{"compound": "Σ5 (430)/(100)[001] asymmetric tilt grain boundary in diamond-cubic Ge", "method": "r2SCAN", "nearest-neighbour Ge–Ge distance [Å]": 2.41}